Computed values

GaAl3As4 in Amm2, #38
functional: PBEsol
remark: doubtful: the k-mesh, or the interpolation on it, may be too coarse
static dielectric constant: 12.5